DFT results

substitutional nitrogen impurity (N_O) in an amorphous oxide of Ga and Zn in the atomic ratio 2:1, charge -1, as a nitride ion, with N bonded to Ga at 1.81 Å, Ga at 1.82 Å, Zn at 1.88 Å; DFT (r2SCAN) (remark: a learned potential made the glass); highest harmonic vibrational frequency of the defect atoms (host fixed): 902 cm^-1; Bader partial charge on that nitrogen: -1.60 e